orthorhombic WHg2O4 in I222, #23 by r2SCAN+D4 -> magnetic moment 0.00 Bohr magnetons per atom